Calculated properties

When AgTeF6 in Fm-3m is calculated with r²SCAN-L, the near-Fermi-level density of states (DOS, window half-width ≈ 0.2 eV) is 0.174 states/eV per atom.
When tetragonal Ir2NiPt in I-4m2, #119 is calculated with BEEF-vdW, the average volume per atom is 14.1 Å³/atom.
When monoclinic N4ScY5 in C2/m, #12 is calculated with PET-OMat-S (machine-learned potential), the enthalpy of formation is -1.41 eV atom⁻¹.
We ran BLYP on orthorhombic ordered Mg0.5Hg0.5Te in Pmn2_1, #31 (remark: doubtful: the gap is so narrow that the bands may be inverted) and found that its hole effective mass (harmonic mean over directions) is 0.089 m0.
When tetragonal BaP2Pd2 in P4/mmm, #123 is calculated with DFT (PBEsol), the 300 K lattice-scattering resistivity in the basal plane is 17.09 micro-ohm cm, the phonon-limited resistivity along the c axis at 300 K is 47.78 micro-ohm cm, the dimensionless electron–phonon coupling λ_el-ph is 0.349 and the mean free path l_e of conduction electrons at 300 K is 10.37 nm.
When PbAl2ZrO6 in P-3m1 is calculated with DFT (PBEsol), the electron band mass is 1.41 m0.
We ran r²SCAN+D3(BJ) on trigonal Nb2ReS8Zr in P3m1, #156 (ε_biax = +1.6% in the (0001) plane) and found that its lowest optical-branch frequency at the BZ center (negative for an imaginary mode) is 16.30 cm^-1.
We ran r2SCAN meta-GGA on monoclinic ordered Sb2S2.5Te0.5 in C2/m, #12 and found that its ρ_calc is 3.704 g/cc, its mean nearest-neighbour distance is 2.527 angstrom, its lattice parameter a is 21.11 angstrom, its lattice parameter b is 4.003 angstrom, its cell length c is 8.321 angstrom and its average distance from the Sb site to its 6 nearest neighbors is 2.921 angstrom.
When tetragonal As2Ga4PSb in I-4, #82 is calculated with HSE06 hybrid DFT, the mixing energy relative to Ga4P3Sb and Ga4As3Sb in the I-42m structure is 4.583 meV atom⁻¹ and the hole effective mass (harmonic mean over directions) is 0.142 m0.
We ran WC on Sr2MnSnO6 in I4/m and found that its magnetic moment per atom is 0.30 Bohr magnetons per atom.
When monoclinic CTaV in P2_1/m, #11 is calculated with DFT (PBEsol), the near-Fermi-level density of states (DOS, window half-width ≈ 0.2 eV) is 0.416 states/eV per atom, the G_Hill is 122.5 GPa, the VRH Young's modulus is 314.4 GPa, the direction-averaged ω_p is 2.735 eV, the direction-averaged resistivity scaling figure of merit (ρ_0λ) is 23.52 10⁻¹⁶ Ω m² and the ν_H is 0.283.
When hexagonal Al3AuCuNiZr3 in P-6, #174 is calculated with EAM (force field), the average volume per atom is 17.7 Å³/atom.
When rhombohedral CuOSc2 in R3m, #160 (ε_biax = +1.5% in the (0001) plane) is calculated with DFT (PBEsol), the lowest optical-branch frequency at the BZ center (negative for an imaginary mode) is 140.4 cm^-1.
We ran r2SCAN meta-GGA on orthorhombic GeSiSrZn2 in Fmm2, #42 and found that its lattice parameter a is 6.159 angstrom, its lattice parameter b is 6.167 angstrom, its cell length c is 10.31 angstrom, its ρ_calc is 5.411 g/cc, its mean nearest-neighbour distance is 2.656 angstrom and its average nearest-neighbor distance around Zn (CN = 4) is 2.564 angstrom.
We ran DFT-LDA on orthorhombic Au2KNaTe2 in Amm2, #38 (remark: doubtful: it includes the strain energy of another functional's geometry) and found that its enthalpy of formation is -0.42 eV atom⁻¹.
When tetragonal CuPt2Zn in P4/mmm, #123 is calculated with DFT-LDA, the near-Fermi-level density of states (DOS, window half-width ≈ 0.2 eV) is 0.480 states/eV per atom and the Fermi velocity averaged over the Fermi surface is 5.565 10⁵ m/s.
When wurtzite-stannite Cu2MgSe4Si (+2.4% axial strain along [010] at fixed cross-section) is calculated with HSE06 hybrid DFT, the theoretical smallest direct gap is 2.025 eV.
We ran DFT (PBEsol) on monoclinic GaIn2P3Y6 in C2/m, #12 (ε_biax = +1% in the (010) plane) and found that its near-Fermi-level density of states (DOS, window half-width ≈ 0.4 eV) is 0.501 states/eV per atom, its strain energy per atom is 1.991 meV atom⁻¹ and its ⟨σ_∥⟩ (tension positive) is 1.220 GPa.
When MoRh2 in Cmcm is calculated with DFT (PBEsol), the near-Fermi-level density of states (DOS, window half-width ≈ 0.2 eV) is 0.728 states/eV per atom, the G_Hill is 156.4 GPa, the VRH Young's modulus is 400.2 GPa, the ν_H is 0.279, the longitudinal acoustic velocity (polycrystalline average) is 6.531 km s⁻¹ and the S-wave velocity of the polycrystalline material is 3.615 km s⁻¹.
When orthorhombic Au2Cs3I in Immm, #71 (under uniaxial strain of -2% in the [001] direction) is calculated with r²SCAN+SOC, the average volume per atom is 51.6 Å³/atom.
When orthorhombic InLaS3 in Pnma, #62 is calculated with mBEEF, the electron band mass is 1.33 m0.
When trigonal AsMg2PSr in P-3m1, #164 (m/n superlattice, m = 2, n = 2) is calculated with r2SCAN meta-GGA, the ρ_calc is 3.340 g/cc, the mean nearest-neighbour distance is 2.739 angstrom, the lattice parameter a is 4.353 angstrom, the cell length c is 14.67 angstrom, the average nearest-neighbor distance around As (CN = 4) is 2.660 angstrom and the average nearest-neighbor distance around P (CN = 4) is 2.624 angstrom.
When RhPt2Sn2 in P-3m1 (on the lattice of RhPt2Ga2) is calculated with AM05, the near-Fermi-level density of states (DOS, window half-width ≈ 0.2 eV) is 0.607 states/eV per atom.
When trigonal HfLaNbO6 in P-31c, #163 (ε_biax = +0.5% in the (0001) plane) is calculated with r2SCAN meta-GGA, the average volume per atom is 14.4 Å³/atom.
We ran MVS on cubic Cs2LiSb in F-43m, #216 and found that its theoretical smallest direct gap is 2.322 eV.
When Li6InSn in P-6m2 is calculated with MACE-MPA-0 (machine-learned potential), the average volume per atom is 19.0 Å³/atom.
When cubic InPd3 in Pm-3m, #221 (under uniaxial strain of +1.6% in the [110] direction) is calculated with SevenNet-0 (machine-learned potential), the average volume per atom is 16.6 Å³/atom.
We ran PBEsol on HSE06 bands+SOC on monoclinic Al2GaInN4 in C2/m, #12 and found that its 300 K electron mobility averaged over x, y and z is 302.8 cm²/(V s).
We ran HSE06 hybrid DFT on monoclinic CdHgSe4Zn2 in Cm, #8 (+2% axial strain along [100] at fixed cross-section) and found that its theoretical electronic band gap is 1.20 eV.
When hcp Al in P63/mmc is calculated with BEEF-vdW, the theoretical electronic band gap is 0.00 eV. When Al (phase not stated) is measured, the band gap is 0 eV (a metal, no gap).
We ran DFT-LDA on cubic AlMo6Ru in Pm-3, #200 (remark: doubtful: the average over energy may be far from the value at the Fermi level itself, and can even change the other way) and found that its near-Fermi-level density of states (DOS, window half-width ≈ 0.2 eV) is 1.251 states/eV per atom.
When tetragonal Fe2LiPSi in I4mm, #107 is calculated with vdW-DF2, the average volume per atom is 14.1 Å³/atom.